Calculated properties

Formula & System & Method & Remark & Zero-point contribution to ΔH_sub [kJ mol⁻¹] \\
\hline
sublimation 1/2 In2(C5H10N)2(Me)4(s) → InC7H16N(g) (C5H10N has SMILES [NH-]C1CCCC1) & molecular crystal, space group P21, hypothetical packing copied from the Al analogue & rev-vdW-DF2 & this method missed its lab check on differences between like compounds; the real compound may be bridged, and far less volatile & -6.4 \\